At the ωB97M-V//ωB97X-D3(BJ) level, the gas-phase dissociative electron attachment e⁻ + ScBr2(NH2) → ScBr(NH2) + Br⁻ (remark: not checked against measurements) shows a thermochemical threshold energy at 0 K of 1.36 eV. At the PBE0-D3(BJ)//ωB97X-D3(BJ) level, the ionizing electron–V(NH₂)₄ collision producing V(NH₂)₃ + NH₂⁺ + 2e in the gas phase (remark: not checked against measurements) shows a thermochemical threshold energy at 0 K of 14.29 eV. According to B2GP-PLYP-D3(BJ)//ωB97X-D3(BJ), the gas-phase dissociative electron attachment e⁻ + LaMeCl2 → LaMeCl + Cl⁻ (remark: not checked against measurements) has a thermochemical threshold energy at 0 K of 1.73 eV. At the PBE0-D3(BJ)//ωB97X-D3(BJ) level, the formation of the Y(SiH₃)Cl⁺/Cl⁻ ion pair in electron collisions with free Y(SiH₃)Cl₂ molecules (remark: not checked against measurements) shows a thermochemical threshold energy at 0 K of 8.10 eV. At the B2GP-PLYP-D3(BJ)//ωB97X-D3(BJ) level, O-atom loss on electron ionization of gaseous RhOBr₂ (products: RhBr₂⁺ + O + 2 e⁻) (remark: not checked against measurements; a ground state's spin is unsure; spin-contaminated) shows a thermochemical threshold energy at 0 K of 13.70 eV. According to r2SCAN-D4//ωB97X-D3(BJ), dissociative electron capture by gaseous SbCl₃(NH₃) to give SbCl₂(NH₃) + Cl⁻ (remark: not checked against measurements) has a thermochemical threshold energy at 0 K of -0.09 eV. At the ωB97M-V//ωB97X-D3(BJ) level, the gas-phase dissociative electron attachment e⁻ + GeHMeCl → GeMeCl + H⁻ (remark: not checked against measurements) shows a thermochemical threshold energy at 0 K of 1.01 eV. According to r2SCAN-D4//ωB97X-D3(BJ), the gas-phase dissociative ionization e⁻ + NClBr2 → NClBr + Br⁺ + 2 e⁻ (remark: not checked against measurements) has a thermochemical threshold energy at 0 K of 12.77 eV. At the r2SCAN-D4//ωB97X-D3(BJ) level, the gas-phase dissociative ionization e⁻ + TaCl3(OMe) → TaCl2(OMe)⁺ + Cl + 2 e⁻ (remark: not checked against measurements) shows a thermochemical threshold energy at 0 K of 11.18 eV. According to r2SCAN-D4//ωB97X-D3(BJ), the dissociative attachment process e + RhClBr₂ → Cl + RhBr₂⁻ in the gas phase (remark: not checked against measurements; a ground state's spin is unsure) has a thermochemical threshold energy at 0 K of -0.85 eV. At the r2SCAN-D4//ωB97X-D3(BJ) level, the gas-phase dissociative electron attachment e⁻ + InCl2(dmae) → InCl(dmae)⁻ + Cl (dmae: 2-dimethylaminoethoxo) (remark: not checked against measurements) shows a thermochemical threshold energy at 0 K of 1.68 eV. At the r2SCAN-D4//ωB97X-D3(BJ) level, the gas-phase dissociative ionization e⁻ + n-C3F7I → CF2ICF2⁺ + CF3 + 2 e⁻ (parent molecule: heptafluoro-1-iodopropane) shows a thermochemical threshold energy at 0 K of 11.91 eV.